{"formula": "Br3 Cu2 Tl1", "sg": "Cmcm, No. 63", "xc": "MACE-MPA-0 (machine-learned potential)", "softest optical mode frequency at q = 0 (negative if unstable) [cm⁻¹]": -42.96}
{"formula": "ScBiAl2O6", "sg": "R3", "case": "+1.6% uniaxial strain along [0001]", "xc": "GGA-PBE", "softest optical mode frequency at q = 0 (negative if unstable) [cm⁻¹]": 129.6, "orientationally averaged electronic relative permittivity εr,∞": 5.195, "orientationally averaged refractive index in the long-wavelength limit": 2.279, "signed birefringence (nε − nω)": -0.025}
{"formula": "ordered Cd0.5Zn0.5Se", "sg": "P3m1, No. 156", "case": "pressure: 6 GPa", "xc": "Stillinger-Weber (force field)", "softest optical mode frequency at q = 0 (negative if unstable) [cm⁻¹]": 85.25}
{"formula": "omega-Ti", "case": "pressure: 8 GPa", "xc": "MEAM (force field)", "softest optical mode frequency at q = 0 (negative if unstable) [cm⁻¹]": 61.76}
{"formula": "HfNbC2", "sg": "P4/mmm", "xc": "r²SCAN", "softest optical mode frequency at q = 0 (negative if unstable) [cm⁻¹]": 187.4}
{"formula": "HfSi2", "sg": "Immm", "xc": "GGA-PBE", "softest optical mode frequency at q = 0 (negative if unstable) [cm⁻¹]": 144.4}
{"formula": "ordered W0.75Mo0.25O3", "sg": "Cmmm, No. 65", "xc": "PET-OMat-S (machine-learned potential)", "softest optical mode frequency at q = 0 (negative if unstable) [cm⁻¹]": -308.1}
{"formula": "In3Li5O4", "sg": "C2/m", "xc": "SevenNet-0 (machine-learned potential)", "softest optical mode frequency at q = 0 (negative if unstable) [cm⁻¹]": -174.0}
{"formula": "ScZnAlO4", "sg": "R3m", "case": "+2% biaxial strain in the (0001) plane, other dimensions held", "xc": "rigid-ion Morse (force field)", "softest optical mode frequency at q = 0 (negative if unstable) [cm⁻¹]": 131.9}
{"formula": "Cd2ZnO3", "sg": "P-6m2", "xc": "SevenNet-0 (machine-learned potential)", "softest optical mode frequency at q = 0 (negative if unstable) [cm⁻¹]": 53.01}
{"formula": "Cd2 I1 P1", "sg": "P3m1, No. 156", "case": "under uniaxial strain of +1% in the [11-20] direction", "xc": "MACE-MPA-0 (machine-learned potential)", "softest optical mode frequency at q = 0 (negative if unstable) [cm⁻¹]": 30.12}
{"formula": "O12 Te1 W3", "sg": "Pmm2, No. 25", "xc": "SevenNet-l3i5 (machine-learned potential)", "softest optical mode frequency at q = 0 (negative if unstable) [cm⁻¹]": -82.09}